Formula  Symmetry  Method  Result
monoclinic SrLaI4  C2/c, monoclinic  r²SCAN+rVV10  field gradient Vzz (Sr) -1.93 ×10²¹ V/m²; field gradient's asymmetry (Sr) 0.57; quadrupole coupling size (Sr) 14.2 MHz; highest NQR line (Sr) 2.30 MHz; field gradient Vzz (La) -8.58 ×10²¹ V/m²; field gradient's asymmetry (La) 0.49
rhombohedral Ca2MgZn16  R3m, rhombohedral  r2SCAN  field gradient Vzz (Mg) 0.00 ×10²¹ V/m²
HfTi2Te4  C2/m  r²SCAN+rVV10  field gradient Vzz (Hf) -20.1 ×10²¹ V/m²; field gradient's asymmetry (Hf) 0.76; quadrupole coupling size (Hf) 1639 MHz; highest NQR line (Hf) 330 MHz; field gradient Vzz (Ti) -2.84 ×10²¹ V/m²; field gradient's asymmetry (Ti) 0.42
trigonal Cs2RhAgH6  P-3m1, trigonal  r2SCAN  field gradient Vzz (Cs) 8.34 ×10²¹ V/m²; field gradient's asymmetry (Cs) 0.00; quadrupole coupling size (Cs) 0.692 MHz; highest NQR line (Cs) 0.148 MHz; field gradient Vzz (Rh) 3.14 ×10²¹ V/m²; field gradient's asymmetry (Rh) 0.00
rhombohedral SrNi(SeO4)2  R-3, rhombohedral  r²SCAN+U  field gradient Vzz (Sr) 1.92 ×10²¹ V/m²; field gradient's asymmetry (Sr) 0.00; quadrupole coupling size (Sr) 14.1 MHz; highest NQR line (Sr) 2.35 MHz; field gradient Vzz (Ni) -0.69 ×10²¹ V/m²; field gradient's asymmetry (Ni) 0.00
orthorhombic NiB  Cmcm, orthorhombic  r2SCAN  field gradient Vzz (Ni) 3.86 ×10²¹ V/m²; field gradient's asymmetry (Ni) 0.07; quadrupole coupling size (Ni) 15.1 MHz; highest NQR line (Ni) 7.56 MHz; field gradient Vzz (B) 0.52 ×10²¹ V/m²; field gradient's asymmetry (B) 0.64
NdRu2P2  I4/mmm  r2SCAN  field gradient Vzz (Ru) 2.29 ×10²¹ V/m²; field gradient's asymmetry (Ru) 0.00; quadrupole coupling size (Ru) 25.5 MHz; highest NQR line (Ru) 7.64 MHz; field gradient Vzz (P) 2.35 ×10²¹ V/m²; field gradient's asymmetry (P) 0.00
orthorhombic RbLaMnS3  Cmcm, orthorhombic  r²SCAN+rVV10  field gradient Vzz (Rb) -0.51 ×10²¹ V/m²; field gradient's asymmetry (Rb) 0.07; quadrupole coupling size (Rb) 1.66 MHz; highest NQR line (Rb) 0.829 MHz; field gradient Vzz (La) 9.86 ×10²¹ V/m²; field gradient's asymmetry (La) 0.24
orthorhombic Cs2Li2ZrTe4  C222, orthorhombic  r²SCAN+rVV10  field gradient Vzz (Cs) -2.67 ×10²¹ V/m²; field gradient's asymmetry (Cs) 0.71; quadrupole coupling size (Cs) 0.221 MHz; highest NQR line (Cs) 0.045 MHz; field gradient Vzz (Zr) 0.69 ×10²¹ V/m²; field gradient's asymmetry (Zr) 0.15
C28H29NO5  P1  r²SCAN+rVV10  field gradient Vzz (N) -10.8 ×10²¹ V/m²; field gradient's asymmetry (N) 0.06; quadrupole coupling size (N) 5.34 MHz; highest NQR line (N) 4.08 MHz
hexagonal BaSrCu4Si2  P-6m2, hexagonal  r2SCAN  field gradient Vzz (Ba) -17.6 ×10²¹ V/m²; field gradient's asymmetry (Ba) 0.00; quadrupole coupling size (Ba) 100 MHz; highest NQR line (Ba) 50.1 MHz; field gradient Vzz (Sr) -6.79 ×10²¹ V/m²; field gradient's asymmetry (Sr) 0.00
Sr2Pd3Al9  C2/c  r2SCAN  field gradient Vzz (Sr) 0.47 ×10²¹ V/m²; field gradient's asymmetry (Sr) 0.67; quadrupole coupling size (Sr) 3.48 MHz; highest NQR line (Sr) 0.559 MHz